Calculated properties

Task: estimate the r2SCAN result for Y4Si3H4Br4F10 [P-1].
Answer: average volume per atom 18.1 Å3/atom

Q: What does HSE06 give for BeZrO3 (beryllium zirconium oxide) [R-3c, #167]?
A: The average volume per atom is 10.6 Å3/atom.

Task: estimate the r2SCAN result for Pd4GaTh2O3 (palladium gallium thorium oxide) [I4/mmm, #139].
Answer: average volume per atom 15.9 Å3/atom

Task: estimate the r2SCAN+rVV10 result for AuSnTe (gold tin telluride) [P2_13, #198].
Answer: average volume per atom 25.8 Å3/atom

Task: estimate the r2SCAN+rVV10 result for LiBa3Zn2Si3 (lithium barium zinc silicide) [P-62m, #189].
Answer: average volume per atom 27.1 Å3/atom

Q: What does r2SCAN give for FeMoO9Sr3W [P4mm, #99]?
A: The average volume per atom is 12.6 Å3/atom.

Task: estimate the r2SCAN+rVV10 result for Y2Ir3Si (yttrium iridium silicide) [R-3m, #166].
Answer: average volume per atom 17.2 Å3/atom

Task: estimate the r2SCAN result for LiLa2VO6 [P21/c].
Answer: average volume per atom 11.7 Å3/atom

Q: What does r2SCAN give for MoZn2 [P63/mmc]?
A: The average volume per atom is 13.7 Å3/atom.

Q: What does r2SCAN give for Zn4Be13S16 [C2]?
A: The average volume per atom is 15.6 Å3/atom.

Task: estimate the r2SCAN result for KGa5Te8 (potassium gallium telluride) [P2, #3].
Answer: average volume per atom 34.1 Å3/atom

Q: What does r2SCAN give for the Ti-Pd-Pb compound TiPdPb [F-43m, #216]?
A: The average volume per atom is 20.5 Å3/atom.

Task: estimate the r2SCAN result for HgZnI4 [I-4].
Answer: average volume per atom 41.1 Å3/atom

Q: What does r2SCAN give for B1 radium sulfide?
A: The average volume per atom is 36.3 Å3/atom.

Task: estimate the r2SCAN result for the Tb-Mg-Ga-Al compound Tb4MgGa6Al6 [Im-3m, #229].
Answer: average volume per atom 19.3 Å3/atom

Q: What does r2SCAN+rVV10 give for In5As3S3 [Pmm2]?
A: The average volume per atom is 28.0 Å3/atom.